Calculations on tetragonal CrP (space group I41md, No. 109) with PBEsol (remark: without LO-TO splitting) yield a highest-frequency Γ mode without LO–TO splitting of 450 cm⁻¹. With PBEsol, we obtain for tetragonal Ta2Si (space group I4/mcm, No. 140) (+1.2% uniaxial strain parallel to [100]) (remark: without LO-TO splitting) a highest-frequency Γ mode without LO–TO splitting of 441 cm⁻¹.